When a free-standing (1̄01) slab of monoclinic (P21/c) HfO₂ with 8 cation layers (with 3 H2O taken up on each face per 35 Å² cell) is calculated with one-shot HSE06 on r2SCAN+rVV10 orbitals and geometries (remark: not checked against measurements; sensitive to the arrangement of H; the k-mesh can miss a band edge), the electron affinity (from the bulk band edge, mean of both faces) is 1.29 eV.
We ran HSE06 on r2SCAN+rVV10 geometries on a free-standing (111) film of 2 cation layers cut from polar orthorhombic (Pca21) ZrO2 (polar axis c, with 4 × (O replaced by 2 F) on each face per 46 Å² cell, faces named by its polarization as cut) (remark: not checked against measurements; the film left that phase as it relaxed, and what it became depends on the search; the phase may yet survive in DFT; the k-mesh can miss a band edge) and found that its electron affinity (polarization's negative face) is 4.92 eV.